{"compound": "Ni2Cu5Zn4", "space_group": "Immm", "method": "DFT (r2SCAN)", "ρ [g/cc]": 8.89, "E_hull (compound itself excluded from the hull) [meV per atom]": 15, "atomization energy per atom [eV per atom]": 3.28, "density of states at the Fermi energy [per eV per atom]": 0.30}
{"compound": "Tl₇Se₂Br₃", "space_group": "P2₁/m, No. 11", "method": "DFT (r2SCAN)", "ρ [g/cc]": 7.19, "E_hull (compound itself excluded from the hull) [meV per atom]": 34, "atomization energy per atom [eV per atom]": 2.66}
{"compound": "O3-type NaCoO₂ (101̄1) surface", "system": "spin polarization neglected", "method": "r2SCAN+rVV10", "surface energy per unit area [J/m²]": 1.8}
{"compound": "CrB-type ZrAl", "space_group": "Cmcm", "method": "DFT (r2SCAN)", "ρ [g/cc]": 5.00, "E_hull (compound itself excluded from the hull) [meV per atom]": 22, "atomization energy per atom [eV per atom]": 5.16, "density of states at the Fermi energy [per eV per atom]": 0.58, "measured": "density 5.02 g/cm³ (X-ray density, Guinier X-ray diffraction)"}
{"compound": "Sr2Ce4Rh11", "space_group": "P-3m1", "method": "DFT-PBE", "ρ [g/cc]": 9.27, "E_hull (compound itself excluded from the hull) [meV per atom]": 60, "atomization energy per atom [eV per atom]": 5.44, "density of states at the Fermi energy [per eV per atom]": 1.22}
{"compound": "CaLuAg₂ intermetallic", "space_group": "Fm3̄m, No. 225", "method": "DFT (r2SCAN)", "ρ [g/cc]": 7.72, "E_hull (compound itself excluded from the hull) [meV per atom]": 60, "atomization energy per atom [eV per atom]": 3.29, "density of states at the Fermi energy [per eV per atom]": 0.68}
{"compound": "GaAs doped to 10^17.9 cm⁻³ with germanium and grown at 1000 °C with the anion chemical potential a fraction 0 of the way from the anion-poor to the anion-rich limit", "method": "HSE (33% exact exchange) defect energies in mass action", "remark": "in holes, at the solubility limit", "log10 of the doping limit in cm⁻³": 19.82}
{"compound": "BaPtGe₃ (barium platinum germanide)", "space_group": "I4mm, No. 107", "method": "DFT-PBE", "ρ [g/cc]": 8.25, "E_hull (compound itself excluded from the hull) [meV per atom]": -93, "atomization energy per atom [eV per atom]": 4.37, "density of states at the Fermi energy [per eV per atom]": 0.32}
{"compound": "MgBe₂N₂ (magnesium beryllium nitride)", "space_group": "P3̄m1, No. 164", "method": "DFT (r2SCAN)", "enthalpy of formation [eV per atom]": -1.2}
{"compound": "YPt₂Si₂ (yttrium platinum silicide)", "space_group": "P4/nmm, No. 129", "method": "DFT (r2SCAN)", "ρ [g/cc]": 10.37, "E_hull (compound itself excluded from the hull) [meV per atom]": -63, "atomization energy per atom [eV per atom]": 6.13, "density of states at the Fermi energy [per eV per atom]": 0.44}
{"compound": "Sc₃NiC₄ (scandium nickel carbide)", "space_group": "Immm, No. 71", "system": "(112)-oriented surface", "method": "RPBE", "adsorption energy of intact N₂ (RPBE) [eV]": -0.20}
{"compound": "Cs₃MgICl₄", "space_group": "I4/mcm, No. 140", "method": "r2SCAN+rVV10", "hole self-trapping energy [eV]": 0.62, "self-trapped hole level depth [eV]": 1.27}
{"compound": "HfNI (0001) surface", "space_group": "R3̄m, No. 166", "method": "rev-vdW-DF2", "ionization potential (IP) [eV]": 5.2}
{"compound": "L12 PtAu₃", "method": "r2SCAN+rVV10", "volume per atom [Å^3/atom]": 17}
{"compound": "SnSe, doped with 10^18.2 cm⁻³ Na, grown at 310 °C with anion share 1", "method": "HSE (33% exact exchange) defect energies in mass action", "remark": "an upper limit", "log₁₀ of the charge carried by compensating defects in e per cm³": 12}
{"compound": "Cu3TaTe2Se2", "space_group": "Cmm2", "method": "HSE06 with spin-orbit coupling", "calculated band gap E_g [eV]": 1.7}
{"compound": "Al3Sc with 5% W for Sc", "method": "Our DFT code (PBE)", "glide-plane antiphase boundary energy γ_APB [mJ/m²]": 367, "cross-slip plane antiphase boundary energy [mJ/m²]": 233, "relative lattice constant change Δa/a due to the solute [%]": -1.01}
{"compound": "ThAl₄C₄ (thorium aluminum carbide)", "space_group": "I4/m, No. 87", "method": "hybrid DFT (HSE06)", "calculated direct band gap [eV]": 0.84}
{"compound": "neutral OV center in 3C-SiC with three side C atoms under (−1.2, −1.2, −1.2)% strain", "method": "ΔSCF r2SCAN with Berry-phase dipoles", "z-axis Stark dipole moment [D]": -0.678}
{"compound": "Pb₅Bi₃Te₁₀ (lead bismuth telluride)", "space_group": "P3̄m1, No. 164", "method": "DFT (r2SCAN)", "calculated band gap E_g [eV]": 0.0}
{"compound": "LiGaGeO₄", "space_group": "P4₁22, No. 91", "method": "r2SCAN+rVV10", "electron density-of-states effective mass [m_e]": 0.34, "smallest principal value of the conduction-band effective mass tensor [m_e]": 0.34, "effective electron mass m_n* in the direction of largest mass [m_e]": 0.35, "interband spacing to the next-higher band at the electron band edge [eV]": 2.26, "density of states effective mass of holes m_dh [m_e]": 7.87, "hole effective mass in the lightest direction [m_e]": 4.65}
{"compound": "ZrO2: monoclinic ZrO2 with 1 Cl, 1 Nb and 1 O added, and 1 Zr removed, structure a55414", "method": "Our DFT code (PBEsol)", "energy referenced to the starting point [eV]": 0.13}
{"compound": "vacancy-ordered double perovskite Tl₂ZrCl₆", "method": "r2SCAN+rVV10", "effective hole mass m_h* along the direction of largest mass [m_e]": 1.60, "splitting between the top two valence bands at the VBM [eV]": 0.00, "minimum energy separation to the next conduction band for states near the CBM [eV]": 0.00, "smallest energy separation to the next band among states near the valence band maximum [eV]": 0.00}
{"compound": "BaSn intermetallic", "space_group": "Cmcm, No. 63", "method": "DFT (r2SCAN)", "net magnetic moment μ [μB/atom]": 0.0}
{"compound": "Na7Lu8CuS16", "space_group": "Cm", "method": "DFT (r2SCAN)", "net magnetic moment μ [μB/atom]": 0.0}
{"compound": "Na₃La₂Th intermetallic", "space_group": "P3̄m1, No. 164", "system": "face: (0 0 1)", "method": "DFT (r2SCAN)", "average surface energy of the equilibrium crystal shape [J/m²]": 0.39, "percentage area of the main crystallographic form in the equilibrium habit [%]": 49, "particle flatness (Wulff model)": 2.23, "elongation of the Wulff shape": 1, "degree of sphericity of the equilibrium crystal habit": 0.81, "formation energy at a particle size of 5 nm [eV per atom]": 0.161}
{"compound": "PdGaCl5", "space_group": "Pnna", "method": "DFT (r2SCAN)", "ρ [g/cc]": 3.04, "E_hull (compound itself excluded from the hull) [meV per atom]": 49, "atomization energy per atom [eV per atom]": 2.89}
{"compound": "B2 CaPd (211) surface", "method": "DFT-PBE", "surface energy per unit area [J/m²]": 0.8}
{"compound": "Ba3LaBi2", "space_group": "Cmcm", "system": "(100) surface", "method": "DFT-PBE", "surface energy per unit area [J/m²]": 0.3}
{"compound": "NaC₆ (sodium carbide)", "space_group": "R3̄m, No. 166", "system": "(0001)-oriented surface, terminated at a different atomic plane", "method": "r2SCAN+rVV10", "WF [eV]": 3.0}
{"compound": "PbAsO₃Cl (0001) surface", "space_group": "P3̄, No. 147", "method": "r2SCAN+rVV10", "semilocal IP [eV]": 7.16, "electron affinity (semilocal DFT) [eV]": 4.12}
{"compound": "diamond (C) with 10^20 cm⁻³ of boron incorporated during growth at 1700 °C", "method": "VASP (PBEsol)", "remark": "in holes, at the solubility limit", "log10 of the doping limit in cm⁻³": 20.32}